{"formula": "Cs2Ge2ICl2Br3", "sg": "P1", "xc": "revTPSS", "remark": "doubtful: it includes the strain energy of another functional's geometry", "E_mix (ref. Cs2Ge2Cl3Br3 and Cs2Ge2I3Br3, both Cm) [meV atom⁻¹]": 7.126}